Computed values

Formula	Symmetry	System	Theory	Remark	Result
amorphous InGaZnO_x (In/Ga/Zn molar ratio 1/3/2)	-	Ga atom (bonded to 5 O; 3.97 Å from the defect) at interstitial H (charge -1; as H on metal; nearest metals In at 1.7 Å, Zn at 1.9 Å, Ga at 2.3 Å, Ga at 2.9 Å and In at 3.3 Å)	DFT-r2SCAN	not checked against measurements; a learned potential made the glass; usually not the lowest form at this charge; without the cell's charged background, about 0.2 eV higher per unit of positive charge; with the core hole its sign may differ	Ga 1s binding energy shift without final-state effects, relative to the Ga average in the defect-free film 0.01 eV; initial-state Ga 1s core-level binding energy shift relative to the same atom in the defect-free structure -0.03 eV
non-crystalline HfO2 with 6.7 surface OH groups per square nanometer	-	reaction [C4H9O3P]H* + Hf(NMe2)4 → [C4H9O3P]Hf(NMe2)3* + HNMe2 (Hf(NMe2)4 = tetrakis(dimethylamido)hafnium) at a full inhibitor layer of butylphosphonic acid (bound by BuPO3H2 + OH* → PC4H10O3* + H2O; 3.3 per nm²), less one molecule per cell,, 1.19 nm² surface unit cell, gas-phase pressure of 10 Pa	transition-state theory on HSE06-D3(BJ)//r²SCAN+rVV10	not checked against measurements; from a constrained structure, not a true saddle; one patch of a glass that a learned potential made; the top may be a constrained point on the way into the layer; the true top may be higher; with estimated vibrations	lg(r_net / s⁻¹) per site, competing pathways excluded, T = 150 °C -0.3; lg(r_net / s⁻¹) per site, competing pathways excluded, T = 250 °C -1.5; lg(r_net / s⁻¹) per site, competing pathways excluded, T = 350 °C -2.4
non-crystalline InGaZnO4	-	O atom (neighbours Ga at 2.05 Å (which has 6 O), Zn at 2.05 Å (5 O), Ga at 2.09 Å (4 O), In at 2.15 Å (5 O); 2.85 Å from the defect) at an O vacancy (charge 0; the missing O was bonded to 2 Ga and 1 Zn; nearest metals Ga at 1.6 Å, Zn at 1.6 Å, Ga at 1.7 Å, Zn at 3.1 Å and In at 3.3 Å), spectrum broadened by 1 eV, photon energies calibrated using the experimental ZnO peak	LAK with a full core hole on r²SCAN geometries	such values missed their lab check; a learned potential made the glass	E_onset (O K-edge, σ = 0.25 Mb) 531.44 eV; O K-edge XAS centroid (528–548 eV) 538.57 eV; oxygen K-edge absorption peak energy (1st of 4 peaks) 534.8 eV; O K-edge photoabsorption peak location (no. 2 of 4) 538.8 eV; O K-edge photoabsorption peak location (no. 3 of 4) 541.3 eV; O K-edge XAS peak position (4th of 4 peaks) 545.2 eV
the intermediate in the aqueous cleavage of the Ge-O bond of GeH2(SiH3)-OH (a cluster model of SiGe) by HCl	-	3 further explicit waters, etchant at 1 mol/L, its parts already together, associative path; at this point: adduct	ωB97M-V/SMD//B3LYP-D4	-	Wiberg bond index of the Ge–O bond to the leaving group 0.23; intrinsic atomic orbital (IAO) charge on the Ge center 0.48 e; IAO-derived partial atomic charge on the O being displaced -0.74 e; Ge–Cl Wiberg index for the newly created bond 0.57
the reaction C2H2* → CHC* + H* on Al/Ir-terminated IrAl(110)	-	-	RPBE//rev-vdW-DF2	-	forward activation barrier from the adsorbed reactant 1.69 eV; transition-state energy relative to the gas-phase reactant -0.38 eV
α-Al2O3	-	F_O–H_i complex, charge -2, C1 symmetry, local vibrational mode: the highest of 3, an asymmetric Al-H-Al stretch	DFT-r2SCAN	rough, as the stretch pulls hard on its neighbours	change in harmonic wavenumber upon deuteration at the defect's H site -722.7 cm⁻¹; harmonic isotopic frequency ratio ω_H/ωD (D substituted for the H atom of the defect) 1.401
ReO3⁺ + H dissociation channel of the isolated, rearranged ReO3H⁺ ion	-	-	ωB97M-V//ωB97X-D3(BJ)	not checked against measurements	ΔE_diss(0 K) 4.43 eV
alpha-quartz SiO2	P3221	Ge on Si's site, net spin 0 μB at charge 0 and 1 μB at charge -1	DD-r²SCAN	the same atoms are lower as another defect; such values missed their lab check	relaxation energy in charge state 0, from the equilibrium geometry of charge state -1 3.07 eV
the gas-phase ion-pair formation e⁻ + MnMe(CO)3 → MnMe(CO)2⁻ + CO⁺ + e⁻	-	-	ωB97M-V//ωB97X-D3(BJ)	not checked against measurements; the double hybrid and the other functionals disagree; a ground state's spin is unsure; spin-contaminated	thermodynamic energy threshold E_thr at 0 K 13.59 eV
4H-SiC (P63mc) with P on 0.781% of the C sites (3.8×10²⁰ cm⁻³)	-	periodic array of neutral dopants, site beside 4 Si (quasi-cubic), at the undoped r2SCAN lattice, site symmetry 3m	DFT-r2SCAN	not checked against measurements; another form is close in energy, and other methods may prefer it	spin–orbit coupling (SOC) contribution to the Fermi level position above the conduction band bottom for rigid-band filling of the pure host to the same electron density 0.000 eV
wurtzite GaN	P63mc	vacancy of N, charge +2, spin 1/2, about C3v symmetry, nucleus: Ga with 3 N at 1.89 to 1.90 Å, with the most spin, mean of 3 alike	DFT-HSE06	this charge is never the stable one; the isotropic part lacks core polarization	isotropic hyperfine parameter a(⁶⁹Ga) 68.2 MHz; ⁶⁹Ga anisotropic hyperfine parameter b (A∥ = a + 2b) 27.5 MHz
pristine anatase TiO2(101)	-	ordered monolayer of the phosphonic acid C8H19O3P (R-PO(OH)2 → RPO3H* + H*, R = octyl, H* on a surface anion), packing density 3.45 molecules/nm², 2 per supercell	optB88-vdW on rev-vdW-DF2 geometries	this kind of calculation missed its lab check; such changes were mostly too negative	Φ_coated − Φ_uncoated (step in E_vac at zero band bending) -1.39 eV
TiH(CH3)Cl2* + H* → Ti(CH3)Cl2* + H2* over the Al-terminated γ-TiAl (110) surface	-	-	rev-vdW-DF2	this method missed its lab check; the saddle is only one stage's, and another may be higher; DFT didn't follow the whole path	activation barrier from reactants adsorbed at infinite separation 1.57 eV
Ruddlesden-Popper Ca4Ti3O10	-	stress-free, space group P21/c, the ideal Ruddlesden-Popper cell's axes a ≤ b, single domain at 0 K and fixed strain	DFT (LDA)	the same calculation in r2SCAN+rVV10 missed its lab check; the Ruddlesden-Popper cell can't hold tilts that may lower it	large-signal permittivity along b over ±1 MV/cm 95.5; P(1 MV/cm) − P(0) along b 8.37 μC cm⁻²; stored energy density ∫E dP from 0 to 1 MV/cm along b 3.96 J/cm³
the reaction C2H5* + O* → C2H4* + OH* on Mo(111)	-	-	harmonic transition-state theory on optB88-vdW//rev-vdW-DF2	the same calculation in rev-vdW-DF2 missed its lab check on barriers	log10 of the forward rate constant in site⁻¹ s⁻¹ at 200 °C and unit coverages 3.1; log10 of the forward rate constant in site⁻¹ s⁻¹ at 300 °C and unit coverages 4.7; log10 of the forward rate constant in site⁻¹ s⁻¹ at 400 °C and unit coverages 5.9; log₁₀(k_−1/s⁻¹), reverse step, per site with θ = 1 for each reacting adsorbate, T = 300 °C 7.1
diamond cubic Si	Fd-3m	interstitial Ta, charge +1, spin 1, about C3v symmetry, nucleus: Si with 4 Si at 2.33 to 2.44 Å and 1 Ta at 2.49 Å, 2.49 Å from the atom with the most spin, mean of 3 alike	r²SCAN on HSE06 geometries	the ground state is unsure; sensitive to the k-mesh	Voronoi spin population of the atom 0.046 electrons
bare ruthenium(0001)	-	reaction HfCl4 → HfCl3* + Cl* at a full inhibitor layer of thiophene (bound by thiophene → C4H4S*; 2.5 per nm²), less one molecule per cell,, 1.57 nm² surface unit cell	optB88-vdW//r²SCAN+rVV10	not checked against measurements; an unconfirmed saddle	ΔE‡ relative to the separated reactants -1.87 eV; transition-state energy difference between the inhibited and uninhibited surfaces (inhibited − uninhibited, each at its best site) 0.37 eV
*SiCH3 → *CH3 + *Si on theta-CuAl2(001) (Al-terminated)	-	-	optB88-vdW//rev-vdW-DF2	not checked against measurements	reaction energy at infinite separation of the adsorbed species -0.13 eV
TiCl4 + SiH2Cl2 → TiHCl3 + SiHCl3 (gas-phase ligand exchange)	-	-	ωB97X-D3(BJ)	-	ΔS_rxn at 298 K and 1 bar 11.8 J/(mol K); zero-point vibrational energy contribution to the heat of reaction -3.9 kJ/mol
atomic boron adsorbed on the Al–Sc-terminated (111) surface of Al3Sc	-	B areal density 1.1 nm⁻², minimum-energy site	rev-vdW-DF2	-	vibrational wavenumber of B in the frozen host (lowest of its three modes) 266 cm⁻¹; intermediate frequency among the three frozen-host vibrational modes of the boron atom 529 cm⁻¹; frequency ν of the stiffest of the three localized B modes with the host held fixed 541 cm⁻¹
ZnO	-	N_i center, charge +2, spin 1/2, about Cs symmetry, nucleus: Zn with 4 O at 1.93 to 2.15 Å, 2.88 Å from the atom with the most spin, mean of 2 alike	DFT-HSE06	this charge is never the stable one; the isotropic part lacks core polarization	a_iso(⁶⁷Zn) 6.68 MHz; axial component (A∥ − A_iso)/2 of the ⁶⁷Zn hyperfine tensor 1.00 MHz
amorphous In-Ga-O with In:Ga = 1:1	-	Ga atom (bonded to 5 O; 2.42 Å from the defect) at interstitial H (charge +1; as a hydroxyl; nearest metals Ga at 2.4 Å, In at 2.6 Å, In at 2.6 Å, In at 2.9 Å and In at 3.2 Å)	HSE06 on r²SCAN geometries	such values missed their lab check; a learned potential made the glass	⁷¹Ga quadrupole coupling constant (C_Q) -27.2 MHz
intermediate in the gas-phase exchange of ligands between HfF4 and TiCl4 to give HfClF3 and TiCl3F	-	spin multiplicity 1, containing both the breaking and the forming bonds	ωB97X-D3(BJ)	-	d(Hf–F) for the bond broken by the reaction 2.20 Å; Hf–F Mayer BO (bond cleaved in the reaction) 0.30; d(Ti–Cl) for the bond broken by the reaction 2.62 Å; Ti–Cl Mayer BO (bond cleaved in the reaction) 0.46; Hf–Cl separation for the bond created by the reaction 2.46 Å; MBO(Hf–Cl) for the bond formed during the reaction 0.67
amorphous Si3N4 with 4.3 NH2 and 4.3 NH per nm²	-	reaction NH2* + aniline → NHPh* + NH3 (surface group's replacement), 1.16 nm² surface cell	transition-state theory on rev-vdW-DF2//r²SCAN+rVV10	not checked against measurements; a lower path may exist; its edge-sharing tetrahedra may be unusually reactive; one patch of a glass that a learned potential made	base-10 log of the elementary-step rate constant, in s⁻¹, from the adsorbed initial state at 100 °C -9.1; base-10 log of the elementary-step rate constant, in s⁻¹, from the adsorbed initial state at 200 °C -4.4; base-10 log of the elementary-step rate constant, in s⁻¹, from the adsorbed initial state at 300 °C -1.4; base-10 log of the elementary-step rate constant, in s⁻¹, from the adsorbed initial state at 400 °C 0.7
initial complex formed between Al(CH3)3 and CH3OH in the gas phase before protolytic cleavage to Al(CH3O)(CH3)2 and CH4	-	spin-zero state	ωB97X-D3(BJ)	-	H–C separation for the bond created by the reaction 2.90 Å; MBO(H–C) for the bond formed during the reaction 0.00
subsurface interstitial F under the Rh(111) surface	-	the most weakly bound atom of an adsorbed layer of 10.6 F atoms/nm² (6 per cell), with the others left on the surface, most stable site 2.15 to 4.3 Å deep	rev-vdW-DF2	metastable, as a structure with a displaced host atom lies lower	vibrational wavenumber of F in the frozen host (lowest of its three modes) 415 cm⁻¹; intermediate frequency among the three frozen-host vibrational modes of the fluorine atom 417 cm⁻¹; frequency ν of the stiffest of the three localized F modes with the host held fixed 552 cm⁻¹
isolated neutral Ga–Se diatomic system	-	putative electronic ground state	scalar-relativistic r²SCAN	-	highest occupied molecular orbital (HOMO) energy at r = 2 Å -6.47 eV
Hf0.5Zr0.5O2 (polar orthorhombic Pca2₁) doped with Cr on 6.25% of the cation sublattice and charge-balanced by vacancies on 1.56% of O sites	-	0 GPa, Hf15Zr15Cr2O63 quasirandom supercell, single configuration	DFT-r2SCAN	not checked against measurements	a-axis length 5.259 Å; unit-cell dimension along the b axis 5.042 Å; lattice constant c 5.064 Å
tetragonal (P42/nmc) ZrO2 with Ge on 6.25% of the cation sites, with the dopants filling adjacent cation planes in turn, normal to the polar phase's b axis	-	stress-free, Zr30Ge2O64 cell	r²SCAN+rVV10	-	effective coordination number of Ge 4.0; average bond length lav of Ge 1.781 Å; effective coordination number of Zr 6.8; average bond length lav of Zr 2.156 Å; effective coordination number of O 3.1; average bond length lav of O 2.106 Å
EI fragmentation P(SH)2 + e⁻ → [SH]⁺ + P(SH) + 2e⁻ (gas phase)	-	-	r²SCAN-D4//ωB97X-D3(BJ)	not checked against measurements; a ground state's spin is unsure	thermodynamic energy threshold E_thr at 0 K 13.12 eV
gaseous IO2	-	name: iodine dioxide	ωB97X-D3(BJ)	-	I partial atomic charge (Hirshfeld) 0.70 e; Hirshfeld net atomic charge on each oxygen -0.35 e; Hirshfeld spin population on the I atom 0.43; unpaired spin population on each oxygen from Hirshfeld analysis 0.29
amorphous InGaZnO_x (In/Ga/Zn molar ratio 1/2/1)	-	Ga atom (with a share of the trapped electrons; neighbours O at 1.89, 1.91 and 2.00 Å; nearest metal In at 2.76 Å; 1.65 Å from the defect) at an O vacancy (charge 0; the missing O was bonded to 1 In, 2 Ga and 1 Zn; nearest metals Ga at 1.6 Å, In at 1.7 Å, Ga at 2.5 Å, Zn at 2.6 Å and In at 3.8 Å)	HSE06 ΔSCF on r²SCAN geometries	not checked against measurements; a learned potential made the glass	ΔEB(Ga 2p) with respect to the pristine-film Ga average -0.83 eV